MgAl$_2$S$_4$, ultrathin sheet | HSE06@PBE | calculated smallest direct gap: 3.344 eV
La$_2$FeHfS$_6$ (Fm$\bar{3}$m) | HSEsol | calculated smallest direct gap: 1.403 eV